Simulation summary

Calculations on scission of Si3H8* into SiH3SiH2* and SiH3* on Si-terminated WSi2 (112) in its tetragonal form, precovered with 6.4 Br atoms per nm² (1.24 nm² cell) with harmonic transition-state theory on rev-vdW-DF2 (remark: this method missed its lab check on clean surfaces' barriers; the surface itself rearranges; the layer has a lower arrangement that the search missed; the layer rearranges into a higher form than its reference, and a lower one may exist; DFT didn't follow the whole path) yield a log10 of the forward rate constant in s⁻¹ (200 °C) of -7.2, a log10 of the forward rate constant in s⁻¹ (300 °C) of -4.1 and a log10 of the forward rate constant in s⁻¹ (400 °C) of -1.9.
With harmonic transition-state theory on rev-vdW-DF2, we obtain for the reaction HfNF2* + H* → HfNF* + HF* on Hf/N-terminated HfN(100) (remark: this method missed its lab check on barriers; freeing the products takes more than this barrier; the path's real top is probably higher; a lower minimum lies just before the saddle; only an estimate, as no saddle converged; a reactant or product has no intact minimum) a log10 of the forward rate constant in s⁻¹ (200 °C, per site at unit coverages) of -14.5, a log10 of the forward rate constant in s⁻¹ (300 °C, per site at unit coverages) of -9.6 and a log10 of the forward rate constant in s⁻¹ (400 °C, per site at unit coverages) of -6.1.
With harmonic transition-state theory on rev-vdW-DF2, we obtain for CH2CH* → CH2* + CH* on Ir(100) (remark: this method missed its lab check on barriers) a log10 of the forward rate constant in s⁻¹ (200 °C) of 3.6, a log10 of the forward rate constant in s⁻¹ (300 °C) of 5.3, a log10 of the forward rate constant in s⁻¹ (400 °C) of 6.5 and a log10 of the backward rate constant in s⁻¹ (300 °C, per site at unit coverages) of 1.5.
With harmonic transition-state theory on r2SCAN+rVV10//rev-vdW-DF2, we obtain for the fragmentation of adsorbed CH2CH into CH2 and CH adspecies on Al-terminated NiAl(100) (remark: the same calculation in rev-vdW-DF2 missed its lab check on barriers; only an estimate, as no saddle converged) a log10 of the forward rate constant in s⁻¹ (200 °C) of -1.6, a log10 of the forward rate constant in s⁻¹ (300 °C) of 0.9, a log10 of the forward rate constant in s⁻¹ (400 °C) of 2.7 and a log10 of the backward rate constant in s⁻¹ (300 °C, per site at unit coverages) of -3.7.